{"formula": "CaLaAg2As2", "sg": "P-3m1", "case": "on the lattice of CaLaPd2As2", "xc": "GGA-PBEsol", "300 K lattice-scattering resistivity in the basal plane [μΩ·cm]": 57.10, "c-axis electron-phonon resistivity at 300 K [μΩ·cm]": 131.2, "electron-phonon mass enhancement parameter λ": 0.428, "electron MFP at 300 K [nm]": 4.182}
{"formula": "La3Te2S", "sg": "P-3m1", "case": "at 6 GPa", "xc": "GGA-PBEsol", "300 K lattice-scattering resistivity in the basal plane [μΩ·cm]": 28.93, "c-axis electron-phonon resistivity at 300 K [μΩ·cm]": 25.75, "electron-phonon mass enhancement parameter λ": 0.353, "electron MFP at 300 K [nm]": 6.272}